Computed values

At the PBE0-D3(BJ)//ωB97X-D3(BJ) level, the protonolysis reaction Hf(CH₃O)₂(OH)₂(g) + H₂O(g) → Hf(CH₃O)(OH)₃(g) + CH₃OH(g) (remark: the same calculation in ωB97M-V missed its lab check on activation energies; the saddle lies below the separated products) shows an enthalpic barrier at 298 K from infinitely separated reactants along the singlet reaction path of -19.0 kJ mol⁻¹.

According to PW6B95-D3(BJ)//ωB97X-D3(BJ), the protonolysis reaction SnCl₄(g) + HBr(g) → SnBrCl₃(g) + HCl(g) (remark: the same calculation in ωB97M-V missed its lab check on activation energies) has an enthalpic barrier at 298 K from infinitely separated reactants along the singlet reaction path of 63.8 kJ mol⁻¹.